Computed values

Al3Zr2 in Fdd2 was studied in GGA-PBEsol, where its volume per atom equals 18.3 A^3/atom.

AuLaZn in Pnma was studied in GGA-PBEsol, where its shear sound speed (polycrystalline) equals 1.592 km/s and its Debye temperature from elastic constants equals 190.8 K.

Pb3SSeTe in P3m1 was studied in WC (remark: doubtful), where its average electron effective mass equals 0.13 mₑ.

Pt2S6V in P-3m1 (external pressure of 4 GPa) was studied in rev-vdW-DF2+SOC, where its density of states N(E) averaged over approximately EF ± 0.2 eV equals 0.297 states/eV per atom, its maximum site-projected spin moment equals 1.237 Bohr magnetons and its max. abs. orbital moment on a single atom equals 0.027 Bohr magnetons.

Within optB86b-vdW, C6CrNb2Ta3 in P3m1 (-4.5% strain along the [1-100] axis, no transverse cell relaxation) is found to have a density of states N(E) averaged over approximately EF ± 0.4 eV of 0.400 states/eV per atom, a spin polarization P close to the Fermi level of 15.86 % and a maximum site-projected spin moment of 1.468 Bohr magnetons.

CrOs3 in Pmmn was studied in SG4, where its density of states N(E) averaged over approximately EF ± 0.2 eV equals 0.795 states/eV per atom.

BaAl2ZrO6 in R32 (on the lattice of BaAl2TiO6) was studied in WC, where its average electron effective mass equals 1.64 mₑ.

Cl6CrCu2 in R3 was studied in optPBE-vdW, where its formation enthalpy equals -0.93 eV atom⁻¹.

Within r²SCAN, Mo4Zr in I4/m is found to have a density of states N(E) averaged over approximately EF ± 0.2 eV of 0.529 states/eV per atom.

Within BEEF-vdW, Al2LiO6Ta in R-3 is found to have a volume per atom of 10.5 A^3/atom.

MoV7 in P4/mmm was studied in SevenNet-0 (machine-learned potential), where its elastic constant C11 equals 296.1 GPa, its elastic constant C12 equals 158.6 GPa, its elastic constant C13 equals 156.8 GPa, its elastic constant C33 equals 273.0 GPa and its elastic constant C44 equals -9.07 GPa.

Fe13Ge3 in Pm-3m (+1.5% biaxial strain in the (001) plane, other dimensions held) was studied in GGA-PBEsol, where its density of states N(E) averaged over approximately EF ± 0.4 eV equals 0.944 states/eV per atom, its spin polarization P close to the Fermi level equals -11.21 %, its maximum site-projected spin moment equals 2.506 Bohr magnetons, its strain energy per atom equals 5.877 meV per atom and its average in-plane normal stress (+ tensile, − compressive) equals 5.547 GPa.

HfSbY in P4/nmm was studied in WC, where its compression modulus equals 95 GPa.

Within HSE, PdPt5Ta4 in P4/mmm (+3% axial strain in the [100] direction) is found to have a calculated band gap Eg of 0.00 eV.

Within HSE, Ba4O9Ta2 in P63/m is found to have a calculated minimum direct band gap of 5.336 eV.

RbAlP in C2/m (-0.8% uniaxial strain along [010]) was studied in GGA-PBEsol, where its average electron effective mass equals 0.43 mₑ.

Within BEEF-vdW, Cl4Li2Mn in I-4 (uud state) is found to have a calculated band gap Eg of 3.08 eV.

TaCo4Au in F-43m (spins ferromagnetic) was studied in GGA-PBEsol, where its unit-cell parameter a equals 6.626 Å, its crystallographic density Dx equals 14.01 g/cm^3 and its mean distance to the closest neighbouring atom equals 2.476 Å.

Within LDA, S2Se5TeW4 in P3m1 is found to have a calculated minimum direct band gap of 0.595 eV.

Mg2Se4Sn in I-42m was studied in SG4, where its minimum optical phonon frequency ω_min at the Γ point (imaginary modes negative) equals 63.56 cm⁻¹, its mean electronic dielectric constant ε∞ equals 5.973 and its orientationally averaged refractive index in the long-wavelength limit equals 2.444.

AgHfZn2 in Fm-3m was studied in rSCAN, where its volume per atom equals 16.3 A^3/atom.

Within GGA-PBEsol, Fe3Ni5Pt2 in P3m1 is found to have a density of states N(E) averaged over approximately EF ± 0.2 eV of 1.161 states/eV per atom, a spin polarization P close to the Fermi level of -67.48 % and a maximum site-projected spin moment of 2.648 Bohr magnetons.

Within HLE17, Al4CuRh2 in R-3m is found to have a density of states N(E) averaged over approximately EF ± 0.2 eV of 0.296 states/eV per atom.

AlInO8W2 in P-3m1 was studied in HSE06+BSE, where its median optical excitation energy equals 8.242 eV.